First-principles data

| Compound | Space group | lab value | Method | Computed energy band gap [eV] |
|---|---|---|---|---|
| Sc2Ir5SiB2 | P4/mbm | - | DFT (r2SCAN) | 0.00 |
| monoclinic RbBr2 | C2/m, No. 12 | - | r²SCAN+rVV10 | 2.43 |
| cubic barium selenite | Pm-3m, No. 221 | - | hybrid DFT (HSE06) | 0.00 |
| orthorhombic strontium azide | Fddd, No. 70 | - | hybrid DFT (HSE06) | 4.96 |
| tetragonal Ba3SrB8S16 | P422, No. 89 | - | DFT (r2SCAN) | 2.74 |
| LiNbO3-type magnesium metatitanate | - | MgTiO3 (R-3): band gap 3.7 eV (298 K) | hybrid DFT (HSE06) | 5.17 |
| trigonal Cs2Cd2W3O12 | P3, No. 143 | - | DFT (r2SCAN) | 3.33 |
| Ni2TiTe2 | C2/m | - | r²SCAN+rVV10 | 0.00 |
| orthorhombic antimony(III) oxide | Pmn21, No. 31 | Sb2O3 (phase not stated): band gap 4.2 eV | hybrid DFT (HSE06) | 3.71 |
| WMo3Se2S6 | P-6m2 | - | hybrid DFT (HSE06) | 1.04 |
| Sr(PF6)Cl | Pnma | - | hybrid DFT (HSE06) | 7.33 |
| orthorhombic KBaGeP2 | Fmmm, No. 69 | - | r²SCAN+rVV10 | 0.73 |
| orthorhombic Nb6Cu4Ga3 | P212121, No. 19 | - | DFT (PBEsol) | 0.00 |
| hexagonal LiSrP | P63/mmc, No. 194 | - | hybrid DFT (HSE06) | 2.05 |
| chalcopyrite lithium indium telluride | I-42d, No. 122 | band gap 1.5 eV (tetragonal, direct) | DD-RSH-CAM with spin-orbit coupling | 2.44 |
| hexagonal KGe3TaO9 | P-6c2, No. 188 | - | hybrid DFT (HSE06) | 5.61 |
| tetragonal HgPt2S3 | I-4m2, No. 119 | - | hybrid DFT (HSE06) | 1.68 |
| KTh2V3O12 | C2/c | - | hybrid DFT (HSE06) | 4.63 |
| rhombohedral LiPd2H | R-3m, No. 166 | - | DFT (r2SCAN) | 0.00 |
| hexagonal bismuth(III) phosphate | P3121, No. 152 | BiPO4 (phase not stated): band gap 3.7 eV | hybrid DFT (HSE06) | 5.78 |
| triclinic Na3Hg6Sn4F23 | P1, No. 1 | - | hybrid DFT (HSE06) | 3.08 |
| monoclinic ZrNbS6 | Pm, No. 6 | - | hybrid DFT (HSE06) | 1.02 |
| rhombohedral Ba3PbO4 | R3m, No. 160 | - | r²SCAN+rVV10 | 2.21 |
| rhombohedral La2Ge2NH | R3m, No. 160 | - | DFT (r2SCAN) | 0.44 |
| scheelite-type yttrium arsenate | I41/a, No. 88 | - | evGW0 | 7.39 |
| monoclinic stannous tungstate | Cc, No. 9 | SnWO4 (β (cubic), P213): band gap 2.7 eV (direct, approximate) | hybrid DFT (HSE06) | 1.72 |
| Rb2PdP2 | Cmcm | - | DD-r²SCANH with spin-orbit coupling | 2.04 |
| rhombohedral AcHO | R-3m, No. 166 | - | hybrid DFT (HSE06) | 4.41 |
| orthorhombic cesium bismuth molybdate | Pccm, No. 49 | - | DFT (r2SCAN) | 2.81 |
| trigonal ThH2I2 | P-3m1, No. 164 | - | hybrid DFT (HSE06) | 3.04 |
| hexagonal AgNbS2 | P63/mmc, No. 194 | - | hybrid DFT (HSE06) | 0.49 |
| orthorhombic YRh3Ga2 | Imma, No. 74 | - | r²SCAN+rVV10 | 0.00 |